* cubic BAs [F-43m], Ag on B's site: HSE06 nearest-neighbor Ag-As distance (charge state -2) 2.31 Å, off-center displacement of Ag (charge state -2) 0.06 Å